First-principles data

When the (100) surface of RbTl2F7 (space group Cmmm) (6.9 Å film) is calculated with r²SCAN, the surface energy γ is 0.32 J/m².